When the reaction [C6H5N]H* + Ru(EtCp)2 → [C6H5N]Ru(EtCp)* + EtCpH (Ru(EtCp)2 = bis(ethylcyclopentadienyl)ruthenium) at a full inhibitor layer of aniline (bound by aniline → C6H6N* + ½ H2; 2.7 per nm²) on bare W(110) (1.48 nm² cell) is calculated with optB88-vdW//r2SCAN+rVV10 (remark: not checked against measurements), the transition-state energy relative to the separated reactants is 2.09 eV, the barrier height measured from the adsorbed state is 3.27 eV and the reaction energy from the separated reactants to the adsorbed products is 2.03 eV.

When the reaction Ru(tmm)(CO)3 → Ru(tmm)(CO)2* + CO* (Ru(tmm)(CO)3 = tricarbonyl(trimethylenemethane)ruthenium) at a full inhibitor layer of 1-hexyne (bound by BuCCH → C6H9* + ½ H2; 6.1 per nm²) on clean Cu(111) surface (1.48 nm² supercell, gas pressure 10 Pa) is calculated with transition-state theory on rev-vdW-DF2//r2SCAN+rVV10 (remark: not checked against measurements; a surface atom is drawn up, over an unknown barrier; from a constrained structure, not a true saddle; its electronic state is in doubt; the final products' energy is unknown; with estimated vibrations), the log10(r_net / s⁻¹) per site at 150 °C, competing reactions neglected is -38.9, the log10(r_net / s⁻¹) per site at 250 °C, competing reactions neglected is -31.7 and the log10(r_net / s⁻¹) per site at 350 °C, competing reactions neglected is -26.8.